DFT results

Compound; Space group; Case; Method; Remark; Electron affinity [eV]
AlAsB2P2; I-4m2, no. 119; (100) slab, d_slab = 8.6 Å; HSE12; -; 4.90
Ag2AsS4Tl; I222, no. 23; (001) slab, d_slab = 12.1 Å; WC; -; 4.20
AuHS; Aem2, no. 39; freestanding sheet, 2-layer stack; optB88-vdW; -; 2.73
ScIrO4; P21/c; (001) surface, 7.0 Å film; HISS; -; 6.03
HfS8Ti2Zr; C2/m, no. 12; freestanding sheet, 1-layer-thick film; TASK; -; 5.45
Cu2S4Tl2Zr; C2/m, no. 12; (010) slab, d_slab = 5.6 Å; HSE06; -; 3.08
I6Li2Pd; -; freestanding sheet; AM05; -; 5.35
Bi2GaSb3Te9; Cm, no. 8; freestanding sheet, 2-layer stack; r2SCAN+D3(BJ); doubtful; 4.80
Hf2S5SeSn; -; Se_S (q = 0) (site 2 of 5) in a sheet, 27 atoms per supercell; GGA-PBEsol; doubtful; 5.46
Ca2H3Br; P-3m1; (10-10) surface, 10.0 Å film; GGA-PBEsol; -; 1.36
Ga6SSeTe4; Cm, no. 8; freestanding sheet, 2-layer stack; HSE12; doubtful; 3.50
CuIrS2; R-3m, no. 166; (11-20) slab, d_slab = 10.7 Å; r²SCAN; -; 4.91
RbKCd2As2; P-3m1; (11-20) surface, 4.5 Å film; HSE06; -; 1.40
AsCaMgSbSr; Cmc2_1, no. 36; (100) slab, d_slab = 4.5 Å; GGA-PBEsol; -; 3.03
AlIn4P4Sb; Cm, no. 8; (11-20) slab, d_slab = 4.2 Å; r²SCAN; -; 3.57
CuS3ScSn; Cmc2_1, no. 36; (110) slab, d_slab = 7.2 Å; r2SCAN+SOC; -; 3.72